Task: estimate the r²SCAN+D3(BJ) result for ordered VS<sub>0.5</sub>Se<sub>1.5</sub> (space group #25) (in the Mo<sub>2</sub>SSe<sub>3</sub> lattice).
Answer: net magnetization 0.33 Bohr magnetons per atom

Task: estimate the r²SCAN result for Ni6Al (space group R-3).
Answer: net magnetization 0.33 Bohr magnetons per atom

Q: What does GGA-PBEsol give for CsRb3Gd4Te8 (space group R-3m)?
A: The net magnetization is 1.75 Bohr magnetons per atom.

Q: What does GGA-PBEsol give for Ba1 Gd2 Se3 (space group #12) (ε<sub>biax</sub> = +0.8% in the (100) plane)?
A: The net magnetization is 0.00 Bohr magnetons per atom.